Simulation summary

AlN(10-10), with one NH2 on each top Al and one H on each top N, band of the antisymmetric deformation of CH3 bonded to N (mixed with the antisymmetric deformation of CH3 bonded to C; scissor of CH2 bonded to C and N; 7 modes per cell) at the reacting site after the step N-H* + Hf(NEtMe)4 → N-Hf(NEtMe)3* + HNEtMe, 0.9 nm² cell; r2SCAN+rVV10 (remark: noisy force constants; the product may have lower forms); share of the named motion in the band: 57 %
aqueous cleavage of the Si-O bond of SiF3-OAs(OH)2 (a cluster model of arsenic-doped oxide) by F⁻, associative pathway, 3 additional explicit waters, etchant concentration 1 mol/L; ωB97M-V/SMD//B3LYP-D4 (remark: this method missed its lab check); electronic energy of the reactant complex relative to the separated reactants: -52.6 kJ/mol; electronic energy of the first transition state relative to the separated reactants (Si-F forms): -53.2 kJ/mol; electronic energy of the first intermediate relative to the separated reactants (adduct): -108.1 kJ/mol; electronic energy of the second transition state relative to the separated reactants (Si-O forms): -85.4 kJ/mol; electronic energy of the second intermediate relative to the separated reactants (adduct): -112.4 kJ/mol; electronic energy of the third transition state relative to the separated reactants (3 H transfers): -67.8 kJ/mol
manganese–germanium neutral-atom pair in isolation, lowest-energy electronic solution found, vs. two non-interacting atoms; scalar-relativistic Hartree-Fock (remark: not checked against measurements); interaction energy (1.2 Å apart): 45.27 eV; interaction energy (1.3 Å apart): 30.09 eV; interaction energy (1.4 Å apart): 20.49 eV; interaction energy (1.5 Å apart): 14.21 eV; interaction energy (1.6 Å apart): 9.796 eV; interaction energy (1.8 Å apart): 4.126 eV
dissociation step *CCHCHCHCCHC → *CCHCHCHC + *CHC on the (111) facet of Ni; r2SCAN+rVV10//rev-vdW-DF2 (remark: not checked against measurements); reaction energy (each species adsorbed separately): -0.10 eV
alpha-quartz silicon dioxide [No. 154], As-Al pair (As_Si–Al_Si), charge -1, spin 1/2, about C1 symmetry, nucleus: As with 4 O at 1.69 to 1.85 Å, part of the defect and with the most spin; HSE06 (remark: this charge is never the stable one; the isotropic part lacks core polarization; in a test radical the isotropic part was over 25% off the all-electron value); principal ⁷⁵As hyperfine value (smallest in size): 3941 MHz; principal ⁷⁵As hyperfine value (middle in size): 3980 MHz; principal ⁷⁵As hyperfine value (largest in size): 4244 MHz
polar orthorhombic (Pca21) HfO2 with La on 12.5% of the cation sites and F on 6.25% of the anion sites, zero external stress, single Hf28La4O60F4 SQS cell, concerted ferroelectric switching by O migration across the cation layers via Pbcm; PBEsol (remark: the same calculation in r2SCAN+rVV10 missed its lab check; real films switch at far lower fields); intrinsic coercive field from the path's steepest slope (forward): 17.3 MV/cm; intrinsic coercive field from the path's steepest slope (backward): 15.7 MV/cm
Al(N(CH3)2)2(CH3O) adsorbed on Al-terminated Al3Ta(110); optB88-vdW//rev-vdW-DF2 (remark: the same calculation in rev-vdW-DF2 missed its lab check); adsorption energy (negative if bound): -3.44 eV; formation energy (against Al(s), CH4(g), NH3(g), H2O(g) and H2(g)): -0.05 eV
4H-silicon carbide [No. 186], F-B pair (F_C–B_C), 4H phase, +2 charge state, occupying two C sites, one coordinated by 4 Si at 1.89 Å and the other by 4 Si at 1.88–1.90 Å; r²SCAN; Bader charge of Si (one atom 1.4 Å from the defect's centre): 2.40 e; Bader charge of Si (mean over 2 atoms 2.6 Å from the defect's centre, the lower in value of 2 sorts there): 2.60 e; Bader charge of Si (mean over 2 atoms 2.6 Å from the defect's centre, the higher in value of 2 sorts there): 2.67 e; Bader charge of C (mean over 2 atoms 2.7 Å from the defect's centre): -2.73 e; Bader charge of Si (one atom 3.3 Å from the defect's centre): 2.81 e; Bader charge of C (mean over 2 atoms 3.4 Å from the defect's centre): -2.72 e
CoCl2* + SiI3* → CoCl* + SiClI3* step on the (100) surface of CoSi with mixed Co/Si termination; harmonic transition-state theory on r2SCAN+rVV10//rev-vdW-DF2 (remark: the same calculation in rev-vdW-DF2 missed its lab check on barriers; the energy of spin polarization is rev-vdW-DF2's; an adsorbate has partly split; only an estimate, as no saddle converged; the slab's lower magnetic state isn't used; further bonds break past the saddle); log10 of the backward rate constant in s⁻¹ (300 °C, per site at unit coverages): 13.0
gaseous NH2CH2CH2NH2, 10 Pa in a N2 background of 100 Pa; unimolecular rate theory on PBE0-D3(BJ) (remark: the same calculation in ωB97M-V missed its lab check on main-group rates); log10 of an upper bound on the total one-step unimolecular decomposition rate in s⁻¹ (100 °C): -22.4; log10 of an upper bound on the total one-step unimolecular decomposition rate in s⁻¹ (200 °C): -13.6; log10 of an upper bound on the total one-step unimolecular decomposition rate in s⁻¹ (300 °C): -8.0; log10 of an upper bound on the total one-step unimolecular decomposition rate in s⁻¹ (400 °C): -4.1; temperature at which an upper bound on the total one-step unimolecular decomposition rate reaches 0.01 s⁻¹: 475 °C
amorphous In-Zn oxide (In:Zn = 1:1), O atom (bonded to 3 In and 1 Zn; 2.61 Å from the defect) at an O vacancy holding two H (charge 0; as two H on metals; the missing O was bonded to 3 In and 1 Zn; nearest metals Zn at 1.9 Å, In at 2.1 Å, In at 2.2 Å, In at 2.7 Å and Zn at 3.2 Å); r²SCAN (remark: not checked against measurements; a learned potential made the glass; with the core hole its sign may differ); initial-state O 1s binding-energy shift (relative to its element's mean in the defect-free film): 0.16 eV; initial-state O 1s binding-energy shift (relative to the same atom without the defect): 0.23 eV
gas-phase dissociative electron attachment e⁻ + 2-C4F8 → CF3CFCF⁻ + CF3, parent molecule: (E)-octafluoro-2-butene; PBE0-D3(BJ)//ωB97X-D3(BJ) (remark: not checked against measurements); thermochemical threshold energy at 0 K: 1.67 eV
Al substituting for Ni at the Σ7 (321)[-111] symmetric tilt grain boundary in CsCl-type NiAl, 1.09 solute atoms per nm²; r²SCAN; shortest Al-Ni distance: 2.46 Å; shortest Al-Al distance: 2.52 Å; expansion normal to the boundary, relative to the clean one: 0.09 Å
monoclinic ZrO2(010) sandwiched between TiN(001) electrodes with an excess of 5.5 O atoms/nm², O atom (bonded to 1 Ti at 1.91 Å and 2 Zr at 2.07 to 2.14 Å; bonded to the added Ti; 4.3 Å into the monoclinic ZrO2(010) from the electrode's outer plane) at Ti on Zr's site (3.0 Å into the monoclinic ZrO2(010) from the electrode's outer plane) in a stack; LAK ΔSCF on r2SCAN geometries (remark: atoms' shifts narrowly missed their lab check; one small model of the interface; the shift's zero is unsure by a few tenths of an eV); core-level O 1s binding-energy shift (relative to the mean line 3 to 5.5 Å from the metal in the monoclinic ZrO2(010) without the defect): -0.40 eV
RhO2(a) → RhO(a) + O(a) on the Rh(111) facet; RPBE//rev-vdW-DF2; activation barrier from the adsorbed reactant: 0.22 eV
amorphous InGaZnO4 of low density (5.53 g/cm³), In atom (bonded to 5 O; to 6 O without the defect; 2.23 Å from the defect) at an O vacancy (charge +2; the missing O was bonded to 3 In and 1 Zn; nearest metals In at 2.2 Å, In at 2.4 Å, In at 2.8 Å, In at 3.3 Å and Zn at 3.5 Å); r²SCAN (remark: not checked against measurements; a learned potential made the glass; includes a lasting rearrangement of the glass; without the cell's charged background, about 0.2 eV higher per unit of positive charge; with the core hole its sign may differ); initial-state In 1s binding-energy shift (relative to its element's mean in the defect-free film): 0.38 eV; initial-state In 1s binding-energy shift (relative to the same atom without the defect): 0.25 eV
antimony substituted for silicon at the coincidence interface between silicon-terminated CoSi2(111) and ruthenium (0001), one solute atom per 0.86 nm², with Ru strained 2% and 2% to fit a 7:13 surface-cell match at 5.2° rotation; PBEsol (remark: the same calculation in r2SCAN missed its lab check; an idealized interface, with no sites tried inside the Ru; the conductor would break within itself first); Rice-Wang change in the work of separation per solute atom (negative if embrittling) (solute on the CoSi2 fracture surface): -1.85 eV
Ru at the coincidence interface of Cu(111) with two sheets of graphene, substituting on the most open Cu site, one solute atom per 0.66 nm², matched at 12:13 surface cells, rotated by 16.1°, graphene strained by -1.5% and -1.5%; r2SCAN+rVV10 (remark: not checked against measurements; an idealized interface, with no sites tried inside the graphene); segregation energy from a substitutional site in bulk Cu (negative if bound): 0.28 eV
Langmuir–Hinshelwood step H2* + F* → HF* + H* on the (110) surface of Mo precovered with 7.1 F per nm², A = 1.12 nm²; r2SCAN+rVV10//rev-vdW-DF2 (remark: not checked against measurements; the layer rearranges into a higher form than its reference, and a lower one may exist; an adsorbed state may be short-lived); reaction energy (each species adsorbed separately): 0.39 eV
wurtzite zinc(II) oxide, N at an interstitial site, q = +3; r²SCAN (remark: such values missed their lab check; metastable, as the same atoms form a lower defect); initial-state O 1s binding-energy shift from the perfect crystal (mean over 2 atoms 1.3 Å from the defect's centre): 4.19 eV; initial-state O 1s binding-energy shift from the perfect crystal (one atom 2.5 Å from the defect's centre): 1.35 eV; initial-state O 1s binding-energy shift from the perfect crystal (one atom 2.6 Å from the defect's centre): 1.32 eV; initial-state O 1s binding-energy shift from the perfect crystal (mean over 2 atoms 3.0 Å from the defect's centre): 1.12 eV; initial-state O 1s binding-energy shift from the perfect crystal (one atom 3.4 Å from the defect's centre): 1.41 eV; initial-state O 1s binding-energy shift from the perfect crystal (one atom 3.7 Å from the defect's centre): 1.35 eV
Si(111) with one Br on each top Si atom, etch step (*Si)3SiBr + Br(g) → (*Si)2SiBr2 + *Si• (Br• breaking the Si-Si back bond), cell area 1.15 nm²; r2SCAN+rVV10 (remark: its electronic state is in doubt; the saddle covers only part of the step; without the halogen atom's spin-orbit coupling); zero-point correction to the transition-state energy (relative to the separated reactants): -0.05 eV
Ge [Fd-3m], interstitial Fe at the extrinsic stacking fault on (111), charge 0; HSE06 on r2SCAN geometries (VASP) (remark: not checked against measurements; the reference site may not be converged); segregation energy (on the lowest site in or beside the fault, negative if bound): -0.040 eV
Pca2₁ Hf0.5Zr0.5O2 with 3.12% Mg on cation sites, compensated by vacancies on 1.56% of O sites, +2% biaxially strained (001) film, disorder represented by a single Zr16Hf15MgO63 SQS, concerted polarization flip via Pbcm as the oxygens pass between cations from one side of their plane to the other; HSE06 on r2SCAN+rVV10 geometries; calculated band gap (at the transition state): 4.80 eV
the aqueous oxidation of the Si-Si bond of SiH2(OH)-Si(SiH3)3 (a cluster model of silicon) by H2O2, 3 further explicit waters, etchant at 1 mol/L, multistep oxidation; ωB97M-V/SMD//B3LYP-D4 (remark: this method missed its lab check); electronic energy of the reactant complex relative to the separated reactants: -36.2 kJ/mol; electronic energy of the first transition state relative to the separated reactants (Si-O forms and H transfer): 11.2 kJ/mol; electronic energy of the second transition state relative to the separated reactants (2 H transfers): 10.0 kJ/mol; electronic energy of the second intermediate relative to the separated reactants (adduct): -23.9 kJ/mol; electronic energy of the third transition state relative to the separated reactants (Si-O forms, Si-Si breaks, O-O breaks and H transfer): 25.6 kJ/mol; electronic energy of the product complex relative to the separated reactants: -546.4 kJ/mol